Simulation summary

With optB88-vdW//r²SCAN+rVV10, we obtain for the reaction Ru(tmm)(CO)3 → Ru(tmm)(CO)2* + CO* (Ru(tmm)(CO)3 = tricarbonyl(trimethylenemethane)ruthenium) at a full inhibitor layer of diethyl sulfide (bound by Et2S → C2H5S* + C2H5*; 2.2 per nm²), less one molecule per cell, on bare (100) face of TiN (1.78 nm² cell) (remark: not checked against measurements; from a constrained structure, not a true saddle) a ΔE‡ relative to the separated reactants of -0.56 eV, an activation barrier from the adsorbed state of 0.60 eV and a change in transition-state energy due to the inhibitor (inhibited − uninhibited, most favorable site on each) of 0.01 eV.

Calculations on the reaction O-[C3H9Si]* + MoCl5 → O-MoCl4* + [C3H9Si]Cl at a full inhibitor layer of (dimethylamino)trimethylsilane (bound by SiMe3(NMe2) + H* → SiC3H9* + C2H7N; 2.5 per nm²) on α-cristobalite SiO2(101) with 4.9 single silanols per nm² (1.63 nm² cell) with optB88-vdW//r²SCAN+rVV10 (remark: not checked against measurements; a higher saddle may lie on the way) yield a ΔE‡ relative to the separated reactants of 2.52 eV and an activation barrier from the adsorbed state of 3.15 eV.

With r²SCAN+rVV10, we obtain for the reaction MoO2Cl2 → MoOCl2* + O* at a full inhibitor layer of butanethiol (bound by BuSH → C4H9S* + ½ H2; 6.1 per nm²) on bare W(110) surface (1.48 nm² cell) (remark: not checked against measurements; the inhibitors move aside, over an unknown barrier; the top may be a constrained point on the way into the layer) a ΔE‡ relative to the separated reactants of 1.83 eV and a change in transition-state energy due to the inhibitor (inhibited − uninhibited, most favorable site on each) of 6.86 eV.

With optB88-vdW//r²SCAN+rVV10, we obtain for the reaction [C4H9S]* + Ru(EtCp)2 → EtCp* + [C4H9S]Ru(EtCp) (Ru(EtCp)2 = bis(ethylcyclopentadienyl)ruthenium) at a full inhibitor layer of butanethiol (bound by BuSH → C4H9S* + ½ H2; 5.7 per nm²), less one molecule per cell, on (2×2) oxygen-covered Ru(0001) surface (¼ ML in threefold hcp sites) (1.76 nm² cell) (remark: not checked against measurements; an inhibitor lifts off the surface, over an unknown barrier; from a constrained structure, not a true saddle; the reference layer relaxed to a lower form) a ΔE‡ relative to the separated reactants of 4.22 eV and an activation barrier from the adsorbed state of 5.04 eV.